Simulation summary

optB88-vdW predicts that a neutral Rb vacancy in Rb2CN2 [C2/m] (35-atom cell, from the pure elements) (remark: doubtful: it includes the strain energy of another functional's geometry) has an energy of formation of 3.02 eV. r2SCAN+D3(BJ) predicts that a neutral Se vacancy (site 1 of 6) in HfSnSSe3 [P3m1] (36-atom cell, from the pure elements) has an energy of formation of 1.56 eV. r2SCAN+D3(BJ) gives V_Rh⁰ (site 3 of 3) in RuRh2Ga3 [P-3m1, no. 164] (36-atom cell, μ_i = μ_i(pure element)) (remark: doubtful: it includes the strain energy of another functional's geometry) an energy of formation of 2.13 eV. vdW-DF-cx gives V_S⁰ (site 2 of 3) in Pb2Cd2S3Te [P1, no. 1] (32-atom cell, μ_i = μ_i(pure element)) (remark: doubtful: it includes the strain energy of another functional's geometry) an energy of formation of 2.54 eV. PBEsol predicts that a neutral Sr vacancy in a sheet of Sr2CaI6 (45-atom cell, from the pure elements) has an energy of formation of 7.24 eV. r2SCAN gives a neutral Fe vacancy (next to 4 Fe and 4 Ni) in Fe2NiGa [F-43m] (32-atom cell, from the pure elements) an energy of formation of 1.23 eV. BLYP predicts that Ga_Pt⁰ (next to 2 Ga) in Sr4Pt3Ga [Pmm2, no. 25] (32-atom cell, μ_i = μ_i(pure element)) (remark: doubtful: it includes the strain energy of another functional's geometry) has an energy of formation of 1.58 eV. PBEsol predicts that V_Pt⁰ in NbRu2Pt [P4/mmm, no. 123] (32-atom cell, μ_i = μ_i(pure element)) has an energy of formation of 4.01 eV. r2SCAN gives V_Rb⁰ in CsRbNa2Se2 [P4mm, no. 99] (24-atom cell, μ_i = μ_i(pure element)) an energy of formation of 2.98 eV. LDA predicts that V_Ag⁰ (site 6 of 7) in Ag14GaSn [Amm2, no. 38] (32-atom cell, μ_i = μ_i(pure element)) (remark: doubtful: it includes the strain energy of another functional's geometry) has an energy of formation of 0.72 eV. r2SCAN predicts that a neutral N-on-Ga antisite in Sr2RuGaN [P4/mmm] (30-atom cell, from the pure elements) (remark: doubtful) has an energy of formation of 1.77 eV. PBEsol gives B_i⁰ in Ni5Si [Pmmn, no. 59] (24-atom host supercell, Ni-rich regime) an energy of formation of 0.42 eV. r2SCAN+rVV10 predicts that a neutral Ni-on-Pd antisite (next to 4 Ni, 4 Pd and 4 Sn) in Pd3Ni3Sn2 [Pmmm] (32-atom cell, from the pure elements) has an energy of formation of 0.58 eV. MACE-MPA-0 (machine-learned potential) gives P_As⁰ (site 1 of 4) in Ga7P3As4 [Imm2, no. 44] (28-atom cell, μ_i = μ_i(pure element)) an energy of formation of -0.18 eV. r2SCAN predicts that Hg_Zn⁰ (site 1 of 5) in CdHgZn5Te7 [R3m, no. 160] (42-atom cell, μ_i = μ_i(pure element)) has an energy of formation of 0.74 eV. PBEsol gives V_C⁰ in Hf8C2N3 [C2/m, no. 12] (26-atom cell, μ_i = μ_i(pure element)) an energy of formation of 1.78 eV. PBEsol predicts that Ge_Co⁰ in Fe6CoGe [R-3m, no. 166] (32-atom cell, μ_i = μ_i(pure element)) has an energy of formation of -0.52 eV. r2SCAN+SOC gives a neutral Mg-on-Ir antisite in MgIr2In [P4/mmm] (32-atom cell, from the pure elements) (remark: doubtful: it includes the strain energy of another functional's geometry) an energy of formation of -0.01 eV. r2SCAN+rVV10 gives V_B⁰ in Ni7B3 [P63mc, no. 186] (40-atom host supercell, Ni-rich regime) an energy of formation of 0.50 eV. HSE06 predicts that a neutral Ar interstitial in HgGa2Se2Te2 [C2] (35-atom cell, from the pure elements) has an energy of formation of 2.23 eV. SOGGA predicts that Au_Cu⁰ (next to 12 Cu) in AuCu7 [Fm-3m, no. 225] (32-atom host supercell, Cu-rich regime) has an energy of formation of -0.38 eV. SG4 predicts that V_P⁰ (site 1 of 2) in zirconium monophosphide (ZrP) [R3m, no. 160] (28-atom host supercell, P-rich regime) (remark: doubtful: it includes the strain energy of another functional's geometry) has an energy of formation of 3.83 eV. r2SCAN+D3(BJ) gives V_Ga⁰ (site 3 of 6) in InGa6P3As4 [R3m, no. 160] (42-atom cell, μ_i = μ_i(pure element)) (remark: doubtful: it includes the strain energy of another functional's geometry) an energy of formation of 3.89 eV. SevenNet-l3i5 (machine-learned potential) gives V_O⁰ (next to 1 Sb and 2 Y) in Y2BiSbO8 [Cmmm, no. 65] (24-atom cell, μ_i = μ_i(pure element)) an energy of formation of 2.20 eV. r2SCAN gives H_i⁰ in GaAlP2 [P3m1, no. 156] (36-atom cell, μ_i = μ_i(pure element)) an energy of formation of 2.07 eV. PET-OMat-S (machine-learned potential) gives a neutral Al vacancy (site 3 of 7) in Al7P3As3Sb [Imm2] (28-atom cell, from the pure elements) (remark: doubtful: the cell, or its vacuum, may be too small for this result) an energy of formation of 3.31 eV. r2SCAN predicts that V_Nb⁰ (site 3 of 4) in Ta2Nb4C3 [Cm, no. 8] (27-atom cell, μ_i = μ_i(pure element)) has an energy of formation of 5.06 eV. PET-OMat-S (machine-learned potential) predicts that V_Ni⁰ (next to 4 Co, 6 Ni and 2 Pt) in Co2PtNi3 [Amm2, no. 38] (36-atom cell, μ_i = μ_i(pure element)) has an energy of formation of 1.27 eV. PET-OMAD-S (machine-learned potential) predicts that a neutral Al-on-Sn antisite in La9AlSn2 [P4/mmm] (24-atom cell, from the pure elements) has an energy of formation of 1.36 eV. r2SCAN gives Pd_Mg⁰ in MgZrPdCu [F-43m, no. 216] (32-atom cell, μ_i = μ_i(pure element)) an energy of formation of 0.08 eV. PBEsol gives V_Mg⁰ (4-fold site) in Mg5Zn2In [Fmmm, no. 69] (32-atom cell, μ_i = μ_i(pure element)) (remark: doubtful) an energy of formation of 1.07 eV. MS1 predicts that a neutral Ni vacancy in SrPtNiGa2 [P4/nmm] (30-atom cell, from the pure elements) (remark: doubtful: it includes the strain energy of another functional's geometry) has an energy of formation of 0.52 eV.